Mg2CdZn2O5 (I-4m2, No. 119), Au_Mg center, substitution level 1/10 by r²SCAN → cell spin magnetic moment 1 μB, maximum spin magnetic moment on a single atom 0.211 μB
MgZnSSe (Pm, No. 6), I_Se center (site 4 of 4), substitution level 1/8 by AM05 (remark: doubtful: the run may have ended in a false, metastable or unconverged electronic or spin state) → cell spin magnetic moment 0.000 μB, maximum spin magnetic moment on a single atom 0.000 μB
orthorhombic silicon disulfide (Ibam, No. 72), Br_S center, substitution level 1/32 by rVV10 → cell spin magnetic moment 1 μB, maximum spin magnetic moment on a single atom 0.134 μB
Bi2InFeO6 (R3, No. 146), V_Bi^{0} center (site 1 of 2), 30 atoms per supercell by OFR2 → cell spin magnetic moment 12 μB, maximum spin magnetic moment on a single atom 3.893 μB
MnCr2GeS6 (R3, No. 146), Sb_S center (site 2 of 2), substitution level 1/18 by HSE06 → cell spin magnetic moment 28.89 μB, maximum spin magnetic moment on a single atom 4.040 μB
Eu2H3Br (P-3m1, No. 164), He_i^{0} center, 24 atoms per supercell by r²SCAN → cell spin magnetic moment 56 μB, maximum spin magnetic moment on a single atom 6.576 μB
NiAs-type BaO (P63/mmc), Lu substituting for Ba, 12.5% Lu by LAK (remark: doubtful) → cell spin magnetic moment 0.345 μB, maximum spin magnetic moment on a single atom 0.019 μB
tribarium tungstate (Ba3WO6) (C2/m, No. 12), Rb_Ba center (5-fold site), substitution level 1/12 by PBEsol (remark: doubtful: the moment doesn't fit the electron count, so bands are partly filled on this k-mesh) → cell spin magnetic moment 0.555 μB, maximum spin magnetic moment on a single atom 0.061 μB
SbSeCl (R-3m, No. 166), Ge_Sb center, substitution level 1/8 by LDA (remark: doubtful) → cell spin magnetic moment 0.007 μB, maximum spin magnetic moment on a single atom 0.002 μB
orthorhombic ZnSiN2 (Pna21), Ta substituting for Zn, 1 in 8 by LDA (remark: doubtful) → cell spin magnetic moment 0.950 μB, maximum spin magnetic moment on a single atom 0.541 μB
Cd2Zn2S3Se (R3m, No. 160), Au_Cd center (site 1 of 4), substitution level 1/12 by r²SCAN (remark: doubtful: the moment doesn't fit the electron count, so bands are partly filled on this k-mesh) → cell spin magnetic moment 0.555 μB, maximum spin magnetic moment on a single atom 0.109 μB
natrochalcite-type NaH3Co2Mo2O10, Cu_Co center, substitution level 1/4 by r²SCAN (remark: doubtful: two programs disagree under PBEsol) → cell spin magnetic moment 10 μB
Mg4AlTaO8 (F-43m, No. 216), W_Ta center, substitution level 1/4 by MS-B86bl → cell spin magnetic moment 0.998 μB, maximum spin magnetic moment on a single atom 0.732 μB
mullite-type Bi2Fe4O9, F_O center (site 3 of 4), substitution level 1/18 by vdW-DF2 (remark: not the ground state) → cell spin magnetic moment 27 μB, maximum spin magnetic moment on a single atom 3.847 μB
Ba2LaRuO6 (R-3, No. 148), Pt_Ru center, substitution level 1/4 by r²SCAN+rVV10 (remark: not the ground state) → cell spin magnetic moment 8 μB, maximum spin magnetic moment on a single atom 1.731 μB
In5Ga3Se8 (Pm), neutral Ga vacancy (site 1 of 3), 32-atom cell by r²SCAN+D3(BJ)-ATM (remark: doubtful) → cell spin magnetic moment 1 μB